Simulation summary

Calculations on Ru(cyclo[C(C(CH3)2)CHCHC(CH3)CHCH]) adsorbed on Ru(0001) with RPBE//rev-vdW-DF2 (remark: the same calculation in rev-vdW-DF2 missed its lab check) yield a formation energy E$_{f}$ with respect to solid ruthenium and gaseous CH$_{4}$ and H$_{2}$ of 11.54 eV.